Simulation summary

We ran PBEsol on InAl2 (P-3m1, no. 164) and found that its calculated band gap is 0.00 eV.

We ran BEEF-vdW on a 2D sheet of Hf3VS4Se4 (Pm, no. 6) (thickness of 2 layers) and found that its calculated band gap is 0.00 eV.

We ran HISS on a (110)-oriented monoclinic zinc molybdenum oxide surface (thickness t = 10.8 Å) and found that its calculated band gap is 4.57 eV. In the lab, bulk ZnMoO4 (wolframite, P2/c) shows a band gap of 3.22 eV.

We ran HSE06+D3 on a 2D sheet of silicon(IV) selenide (P-4m2, no. 115) (1 monolayer) and found that its calculated band gap is 2.07 eV. In experiments on bulk SiSe2 (phase not stated), the band gap is 2.4 eV.

We ran r2SCAN on a sheet of HfZrSeTe3 (Cm) (2 layers) and found that its calculated band gap is 0.00 eV.

When a 2D sheet of FeTaTe3 (P21/m, no. 11) (thickness of 2 layers) is calculated with HSE06+D3(BJ), the calculated band gap is 0.00 eV.

When BaSrV4Mo2O16 (C2/m, no. 12) is calculated with r2SCAN, the calculated band gap is 0.00 eV.

When a (10-10)-oriented Sc4IrCu2Al surface (R-3m, no. 166) (thickness t = 5.3 Å) is calculated with PBEsol, the calculated band gap is 0.00 eV.

We ran PBEsol on a (10-11)-oriented TiCo6Si6 surface (P6/mmm, no. 191) (thickness t = 10.9 Å) and found that its calculated band gap is 0.00 eV.

We ran PBE0 on Cs3K2AgSb2 (C2/m, no. 12) and found that its calculated band gap is 2.12 eV.

We ran LDA on In5P4As (R-3m, no. 166) and found that its calculated band gap is 0.00 eV.

When a (010)-oriented SrZnSn2 surface (P21/m, no. 11) (thickness t = 6.8 Å) is calculated with BEEF-vdW, the calculated band gap is 0.00 eV.